First-principles data

With rev-vdW-DF2, we obtain for the reaction Al(N(CH3)2)3* → Al(N(CH3)2)2* + N(CH3)2* on Al-terminated RuAl(100) precovered with 3.1 N(CH3)2 per nm² (1.61 nm² cell) (remark: the layer rearranges into a higher form than its reference, and a lower one may exist; the search may have missed a lower arrangement of the layer) a TS Al···N distance (bond cleavage) of 3.18 Å, a rigid-slab imaginary frequency at the first-order saddle point, given as a positive number of 122 cm-1, a Bader charge on the adsorbate in the transition state (net) of -0.55 e and a zero-point energy correction to the forward activation energy of -0.04 eV.